{"formula": "InGa3Sb3As", "sg": "Pmm2", "case": "+0.75% [100] uniaxial strain", "xc": "r²SCAN", "remark": "without LO-TO splitting", "highest-frequency Γ mode without LO–TO splitting [cm⁻¹]": 235}
{"formula": "Ti2TaPd3Ge3", "sg": "Amm2", "xc": "HSE03", "calculated bandgap [eV]": 0.00}